First-principles data

According to DFT-r2SCAN, Ga8RuY2 [P4/mmm, #123] (remark: metallic, and in good metals electrons carry most of the heat) has a ratio of bulk modulus to shear modulus of 1.60, a speed of sound (longitudinal) of 4.80 km/s, a speed of sound (transverse waves) of 2.80 km/s, a Debye sound velocity vD of 3.10 km/s, a TD of 350 K and a minimum phonon thermal conductivity of 0.83 W/(m·K).
According to DFT-r2SCAN, YZr3Rh4 [R-3m] (remark: metallic, and in good metals electrons carry most of the heat) has a ratio of bulk modulus to shear modulus of 2.78, a speed of sound (longitudinal) of 4.55 km/s, a speed of sound (transverse waves) of 2.24 km/s, a Debye sound velocity vD of 2.52 km/s, a TD of 282 K and a minimum phonon thermal conductivity of 0.71 W/(m·K).
According to r²SCAN+rVV10, Ca2Ni [Pnma, #62] (remark: metallic, and in good metals electrons carry most of the heat) has a ratio of bulk modulus to shear modulus of 1.83, a speed of sound (longitudinal) of 4.09 km/s, a speed of sound (transverse waves) of 2.30 km/s, a Debye sound velocity vD of 2.56 km/s, a TD of 249 K and a minimum phonon thermal conductivity of 0.52 W/(m·K).
At the DFT-r2SCAN level, Mo4Na5O16Y [I4_1/a, #88] shows a ratio of bulk modulus to shear modulus of 2.33, a speed of sound (longitudinal) of 4.80 km/s, a speed of sound (transverse waves) of 2.51 km/s, a Debye sound velocity vD of 2.81 km/s, a TD of 346 K and a minimum phonon thermal conductivity of 0.94 W/(m·K).